Ti5GeSb2 (C2/c), In substituting for Ge, 1 in 4 by DFT (r2SCAN) -> density of states within about 0.4 eV of the Fermi level 0.820 states/eV per atom
Ca2HfIr3 (P63/mmc) by vdW-DF-cx -> density of states within about 0.4 eV of the Fermi level 0.631 states/eV per atom
Ag2SnGeTe4 (Fmm2) by hybrid DFT (HSE06) -> density of states within about 0.4 eV of the Fermi level 0.059 states/eV per atom
Ba2SrIn (P4/mmm), Sn incorporated on the In sublattice, doped with 25% tin by rev-vdW-DF2 -> density of states within about 0.4 eV of the Fermi level 1.154 states/eV per atom
TiTaNb2Co8 (P-4m2), Sc incorporated on the Nb sublattice, 1 of 4 replaced by DFT (PBEsol) -> density of states within about 0.4 eV of the Fermi level 1.405 states/eV per atom, spin polarisation near the Fermi level -9.10 %, largest spin moment on one atom 0.338 μB
Zr6AgIn (Pm-3) by DFT (r2SCAN) -> density of states within about 0.4 eV of the Fermi level 0.927 states/eV per atom
Mn2CoS6 (C2/m) by r2SCAN+rVV10 -> density of states within about 0.4 eV of the Fermi level 0.400 states/eV per atom, spin polarisation near the Fermi level 33.12 %, largest spin moment on one atom 3.036 μB
Ti2CoCu (P4mm) by DFT (PBEsol) -> density of states within about 0.4 eV of the Fermi level 0.951 states/eV per atom, spin polarisation near the Fermi level -13.75 %, largest spin moment on one atom 1.142 μB
La2Rh3Al (R-3m) by rev-vdW-DF2 -> density of states within about 0.4 eV of the Fermi level 0.445 states/eV per atom
InSnGaTe3 (Fmm2) by DFT (LDA) -> density of states within about 0.4 eV of the Fermi level 0.444 states/eV per atom
La4PtPd3 (Pmm2) by hybrid DFT (HSE06) -> density of states within about 0.4 eV of the Fermi level 0.614 states/eV per atom
ZrRh2Cu (Fm-3m), neutral Zr vacancy defect, 32-atom host supercell by SOGGA -> density of states within about 0.4 eV of the Fermi level 0.779 states/eV per atom